{"formula": "electron attachment to an isolated GeF(OH) molecule with dissociation into neutral GeF and the OH⁻ anion", "xc": "CCSD(T)//ωB97X-D3(BJ)", "remark": "not checked against measurements", "thermochemical threshold energy at 0 K [eV]": 2.88}
{"formula": "gas-phase dissociative ionization e⁻ + NiF(acac) → Ni(acac) + F⁺ + 2 e⁻", "case": "acac: acetylacetonato", "xc": "B2GP-PLYP-D3(BJ)//ωB97X-D3(BJ)", "remark": "not checked against measurements", "thermochemical threshold energy at 0 K [eV]": 21.55}
{"formula": "gas-phase DEA reaction WH2Cl3 + e⁻ → WHCl3⁻ + H", "xc": "r2SCAN-D4//ωB97X-D3(BJ)", "remark": "not checked against measurements; a structure keeps a stray imaginary mode", "thermochemical threshold energy at 0 K [eV]": 0.49}
{"formula": "gas-phase ion-pair formation e⁻ + BH2(OMe) → BH2⁺ + OCH3⁻ + e⁻", "xc": "ωB97M-V//ωB97X-D3(BJ)", "remark": "not checked against measurements", "thermochemical threshold energy at 0 K [eV]": 12.71}
{"formula": "gas-phase DEA reaction SiHCl2I + e⁻ → SiHClI⁻ + Cl", "xc": "B2GP-PLYP-D3(BJ)//ωB97X-D3(BJ)", "remark": "not checked against measurements", "thermochemical threshold energy at 0 K [eV]": 2.02}
{"formula": "the gas-phase dissociative ionization e⁻ + GeCl2(OMe) → GeCl(OMe)⁺ + Cl + 2 e⁻", "xc": "CCSD(T)//ωB97X-D3(BJ)", "remark": "not checked against measurements", "thermochemical threshold energy at 0 K [eV]": 11.51}
{"formula": "capture of a free electron by vapor-phase AlCl2(NSi2H6) with dissociation to AlCl2⁻ + NSi2H6", "xc": "CCSD(T)//ωB97X-D3(BJ)", "remark": "not checked against measurements", "thermochemical threshold energy at 0 K [eV]": 2.54}
{"formula": "the gas-phase dissociative ionization e⁻ + SiH(NH2)3 → Si(NH2)3 + H⁺ + 2 e⁻", "xc": "CCSD(T)//ωB97X-D3(BJ)", "remark": "not checked against measurements", "thermochemical threshold energy at 0 K [eV]": 17.68}
{"formula": "the gas-phase dissociative ionization e⁻ + HfH2 → HfH + H⁺ + 2 e⁻", "xc": "r2SCAN-D4//ωB97X-D3(BJ)", "remark": "not checked against measurements", "thermochemical threshold energy at 0 K [eV]": 16.58}
{"formula": "gas-phase DEA reaction AgCl(N2) + e⁻ → Ag(N2)⁻ + Cl", "xc": "ωB97M-V//ωB97X-D3(BJ)", "remark": "not checked against measurements", "thermochemical threshold energy at 0 K [eV]": 2.65}
{"formula": "dissociative attachment process e + HCO → H⁻ + CO in the gas phase", "xc": "PBE0-D3(BJ)//ωB97X-D3(BJ)", "remark": "not checked against measurements", "thermochemical threshold energy at 0 K [eV]": 0.28}
{"formula": "gas-phase DEA reaction WOF4 + e⁻ → WF4⁻ + O", "xc": "r2SCAN-D4//ωB97X-D3(BJ)", "remark": "not checked against measurements", "thermochemical threshold energy at 0 K [eV]": 5.60}
{"formula": "electron-induced loss of a singly charged fluorine cation from gas-phase CFI3 leaving neutral CI3 and 2 free electrons", "xc": "CCSD(T)//ωB97X-D3(BJ)", "thermochemical threshold energy at 0 K [eV]": 21.48}
{"formula": "H⁻ formation from gas-phase CrH by electron attachment with loss of atomic Cr", "xc": "B2GP-PLYP-D3(BJ)//ωB97X-D3(BJ)", "remark": "not checked against measurements", "thermochemical threshold energy at 0 K [eV]": 1.62}
{"formula": "dissociative electron ionisation of an isolated GeCl4 molecule into GeCl3⁺, atomic chlorine and 2 outgoing electrons", "xc": "PBE0-D3(BJ)//ωB97X-D3(BJ)", "remark": "not checked against measurements", "thermochemical threshold energy at 0 K [eV]": 12.24}
{"formula": "electron-induced loss of a singly charged chlorine cation from gas-phase ZnCl(OAc) leaving neutral Zn(OAc) and 2 free electrons", "xc": "PBE0-D3(BJ)//ωB97X-D3(BJ)", "remark": "not checked against measurements", "thermochemical threshold energy at 0 K [eV]": 17.35}